{"compound": "ordered Mg0.5Zn0.5Cl2", "space_group": "C2/m, #12", "system": "biaxially strained by +1.6% in the (100) plane, cell otherwise fixed", "method": "DFT-LDA", "remark": "doubtful: it includes the strain energy of another functional's geometry", "strain energy [meV per atom]": 11.82}
{"compound": "TaAlLiP3", "space_group": "Ama2, #40", "system": "shear strain of +1.5% between the [001] and [010] directions", "method": "MACE-MPA-0 (machine-learned potential)", "strain energy [meV per atom]": 0.180, "shear stress component [GPa]": 0.186}
{"compound": "AlGa2As3", "space_group": "Imm2, #44", "system": "+2% (001) biaxial strain", "method": "GFN1-xTB (tight binding)", "strain energy [meV per atom]": 4.411, "average in-plane normal stress (+ tensile, − compressive) [GPa]": 1.444}
{"compound": "Cu4SrAs2", "space_group": "R-3m, #166", "system": "biaxially strained by -3% in the (0001) plane, cell otherwise fixed", "method": "MACE-MPA-0 (machine-learned potential)", "strain energy [meV per atom]": 23.30, "average in-plane normal stress (+ tensile, − compressive) [GPa]": -7.887}
{"compound": "ZnAg2GeS4", "space_group": "I-4, #82", "system": "-1.5% (001) biaxial strain", "method": "DFT-LDA", "strain energy [meV per atom]": 2.253, "average in-plane normal stress (+ tensile, − compressive) [GPa]": -1.117}
{"compound": "spinel Rh2MgO4", "system": "+1% (111) biaxial strain", "method": "MACE-MPA-0 (machine-learned potential)", "strain energy [meV per atom]": 1.481, "average in-plane normal stress (+ tensile, − compressive) [GPa]": 2.057}
{"compound": "ordered Mo0.75W0.25Si2", "space_group": "Immm, #71", "system": "+1.5% (010) biaxial strain", "method": "CHGNet 0.3.0 (machine-learned potential)", "strain energy [meV per atom]": 3.209, "average in-plane normal stress (+ tensile, − compressive) [GPa]": 2.634}
{"compound": "ordered CdS0.875Se0.125", "space_group": "P3m1, #156", "system": "under uniaxial strain of +4.5% in the [1-100] direction", "method": "PET-OMAD-S (machine-learned potential)", "strain energy [meV per atom]": 7.759, "σ (uniaxial, tension positive) [GPa]": 2.310}
{"compound": "BAlSb2", "space_group": "R3m, #160", "system": "biaxially strained by +1% in the (0001) plane, cell otherwise fixed", "method": "MACE-MPA-0 (machine-learned potential)", "strain energy [meV per atom]": 1.765, "average in-plane normal stress (+ tensile, − compressive) [GPa]": 1.165}
{"compound": "ordered Ge0.9Si0.1", "space_group": "R3m, #160", "system": "biaxially strained by +3% in the (10-10) plane, cell otherwise fixed", "method": "GFN1-xTB (tight binding)", "strain energy [meV per atom]": 19.96, "average in-plane normal stress (+ tensile, − compressive) [GPa]": 4.041}
{"compound": "RhRu5", "space_group": "Pmm2, #25", "system": "-1% (001) biaxial strain", "method": "PET-OMat-S (machine-learned potential)", "strain energy [meV per atom]": 5.287, "average in-plane normal stress (+ tensile, − compressive) [GPa]": -6.307}
{"compound": "Pd3NiGe4", "space_group": "Pm, #6", "system": "+1.2% (001) biaxial strain", "method": "MACE-MPA-0 (machine-learned potential)", "strain energy [meV per atom]": 1.984, "average in-plane normal stress (+ tensile, − compressive) [GPa]": 1.654}
{"compound": "ordered Sn0.5Ge0.5O2", "space_group": "I4_1md, #109", "system": "-1.5% (001) biaxial strain", "method": "PET-MAD-S 1.6 (machine-learned potential)", "strain energy [meV per atom]": 5.246, "average in-plane normal stress (+ tensile, − compressive) [GPa]": -5.378}
{"compound": "K2S2O4ClF", "space_group": "Pm, #6", "system": "under uniaxial strain of -2% in the [100] direction", "method": "SevenNet-l3i5 (machine-learned potential)", "strain energy [meV per atom]": 0.439, "σ (uniaxial, tension positive) [GPa]": -0.320}
{"compound": "WMoN2", "space_group": "P-3m1", "system": "+2.4% biaxial strain in the (10-10) plane, other dimensions held", "method": "MACE-MPA-0 (machine-learned potential)", "strain energy [meV per atom]": 34.71, "average in-plane normal stress (+ tensile, − compressive) [GPa]": 21.48}
{"compound": "Zn3CdMg2O6", "space_group": "Cm, #8", "system": "under uniaxial strain of -0.75% in the [001] direction", "method": "r2SCAN meta-GGA", "strain energy [meV per atom]": 0.231, "σ (uniaxial, tension positive) [GPa]": -0.781}